Simulation summary

HfVO4 (No. 13), evaluated at temperature T = 300 K | r2SCAN+U | cubic force at classical thermal amplitudes (% of harmonic) 12 | percentage contribution of four-phonon processes to the scattering of heat-carrying phonons 4 | wave-like tunneling share of κL in percent 5
orthorhombic Eu2TiO5, evaluated at temperature T = 600 K | r²SCAN | cubic force at classical thermal amplitudes (% of harmonic) 21 | percentage contribution of four-phonon processes to the scattering of heat-carrying phonons 8 | wave-like tunneling share of κL in percent 20
CdZn4Se5 (R3m), at 300 K | r²SCAN | cubic force at classical thermal amplitudes (% of harmonic) 22 | percentage contribution of four-phonon processes to the scattering of heat-carrying phonons 18 | wave-like tunneling share of κL in percent 2
AuScSnS3 (No. 63), evaluated at temperature T = 300 K | r²SCAN | cubic force at classical thermal amplitudes (% of harmonic) 23 | percentage contribution of four-phonon processes to the scattering of heat-carrying phonons 20 | wave-like tunneling share of κL in percent 12
Gd2S3-type Sc2O3 (No. 62), evaluated at temperature T = 300 K | r²SCAN | cubic force at classical thermal amplitudes (% of harmonic) 12 | percentage contribution of four-phonon processes to the scattering of heat-carrying phonons 17 | wave-like tunneling share of κL in percent 21
orthorhombic SrTcO3, evaluated at temperature T = 300 K | r²SCAN | cubic force at classical thermal amplitudes (% of harmonic) 15 | percentage contribution of four-phonon processes to the scattering of heat-carrying phonons 10 | wave-like tunneling share of κL in percent 10
CaPO3 (No. 14), evaluated at temperature T = 600 K | r²SCAN | cubic force at classical thermal amplitudes (% of harmonic) 21 | percentage contribution of four-phonon processes to the scattering of heat-carrying phonons 21 | wave-like tunneling share of κL in percent 21
ZnV3O7 (No. 2), evaluated at temperature T = 300 K | r2SCAN+U | cubic force at classical thermal amplitudes (% of harmonic) 17 | percentage contribution of four-phonon processes to the scattering of heat-carrying phonons 10 | wave-like tunneling share of κL in percent 31
La3SbN2 (No. 59), evaluated at temperature T = 300 K | r²SCAN | cubic force at classical thermal amplitudes (% of harmonic) 15 | percentage contribution of four-phonon processes to the scattering of heat-carrying phonons 8 | wave-like tunneling share of κL in percent 5
O3-NaCrO2, evaluated at temperature T = 300 K | r2SCAN+U | cubic force at classical thermal amplitudes (% of harmonic) 15 | percentage contribution of four-phonon processes to the scattering of heat-carrying phonons 8 | wave-like tunneling share of κL in percent 1
In2SeS2 (No. 109), evaluated at temperature T = 300 K | r2SCAN+rVV10 | cubic force at classical thermal amplitudes (% of harmonic) 20 | percentage contribution of four-phonon processes to the scattering of heat-carrying phonons 29 | wave-like tunneling share of κL in percent 7
CuCrGeS4 (No. 74), evaluated at temperature T = 300 K | r²SCAN | cubic force at classical thermal amplitudes (% of harmonic) 17 | percentage contribution of four-phonon processes to the scattering of heat-carrying phonons 7 | wave-like tunneling share of κL in percent 2
GeSe (No. 166), evaluated at temperature T = 300 K | r2SCAN+rVV10 | cubic force at classical thermal amplitudes (% of harmonic) 19 | percentage contribution of four-phonon processes to the scattering of heat-carrying phonons 6 | wave-like tunneling share of κL in percent 1
BaSrAg2As2 (No. 164), evaluated at temperature T = 300 K | r2SCAN+rVV10 | cubic force at classical thermal amplitudes (% of harmonic) 21 | percentage contribution of four-phonon processes to the scattering of heat-carrying phonons 12 | wave-like tunneling share of κL in percent 4
ZnAlAsS (No. 160), evaluated at temperature T = 300 K | r²SCAN | cubic force at classical thermal amplitudes (% of harmonic) 17 | percentage contribution of four-phonon processes to the scattering of heat-carrying phonons 11 | wave-like tunneling share of κL in percent 1
CaZnOS (No. 36), evaluated at temperature T = 600 K | r²SCAN | cubic force at classical thermal amplitudes (% of harmonic) 30 | percentage contribution of four-phonon processes to the scattering of heat-carrying phonons 11 | wave-like tunneling share of κL in percent 7